Q: What does transition-state theory on rev-vdW-DF2//r2SCAN+rVV10 give for the etch step F2(g) → F (on a further Si and a further Si) + F (on a further Si), with the surface's Si-Si parted (the first reaction of F2 near the Si-Ge back bond of (*Ge)SiF3; once the site has reacted with 2 F2; Ge in place of two of the site's Si neighbours) on Si(100)-(2×1), with one F on each dimer atom (1.18 nm² cell) (remark: r2SCAN+rVV10 missed its lab check on barriers; another bond may react more easily; the saddle may be that of another motion)?
A: The log10 of the rate of crossing the barrier in s⁻¹ (from the gas at 1 Torr, per free site, 25 °C) is 3.0, the log10 of the rate of crossing the barrier in s⁻¹ (from the gas at 1 Torr, per free site, 250 °C) is 3.1, the log10 of the rate of crossing the barrier in s⁻¹ (from the gas at 1 Torr, per free site, 600 °C) is 3.3 and the log10 of the rate constant of crossing the barrier in s⁻¹ (from the adsorbed state, 25 °C) is 10.9.

Q: What does transition-state theory on rev-vdW-DF2//r2SCAN+rVV10 give for the etch step (*O)3Si(OH) + HF(g) → (*O)2SiF(OH) + *OH (HF breaking the Si-O back bond) on hydroxylated α-cristobalite SiO₂(101) with 4.9 single silanols per nm² (A = 1.63 nm² per surface cell) (remark: r2SCAN+rVV10 missed its lab check on barriers; a higher saddle may lie on the way)?
A: The log10 of the rate of crossing the barrier in s⁻¹ (from the gas at 1 Torr, per free site, 25 °C) is -9.3, the log10 of the rate of crossing the barrier in s⁻¹ (from the gas at 1 Torr, per free site, 250 °C) is -4.4, the log10 of the rate of crossing the barrier in s⁻¹ (from the gas at 1 Torr, per free site, 600 °C) is -1.7, the log10 of the rate constant of crossing the barrier in s⁻¹ (from the adsorbed state, 25 °C) is -9.1, the log10 of the rate constant of crossing the barrier in s⁻¹ (from the adsorbed state, 250 °C) is 0.2 and the log10 of the rate constant of crossing the barrier in s⁻¹ (from the adsorbed state, 600 °C) is 5.1.

Q: What does transition-state theory on RPBE//r2SCAN+rVV10 give for the reaction Si-H* + MoO2Cl2 → Si-MoO2Cl* + HCl (ligand exchange on a hydrogen-ended surface) on (2×1)-reconstructed Si₀.₅Ge₀.₅(100) surface with each dimer atom capped by a single hydrogen atom (lateral cell area of 1.22 nm²) (remark: not checked against measurements; one random arrangement of the alloy)?
A: The log10 of the rate of crossing the barrier in s⁻¹ (from the gas at 1 Torr, per free site, 100 °C) is -24.0, the log10 of the rate of crossing the barrier in s⁻¹ (from the gas at 1 Torr, per free site, 200 °C) is -18.7, the log10 of the rate of crossing the barrier in s⁻¹ (from the gas at 1 Torr, per free site, 300 °C) is -15.2 and the log10 of the rate of crossing the barrier in s⁻¹ (from the gas at 1 Torr, per free site, 400 °C) is -12.7.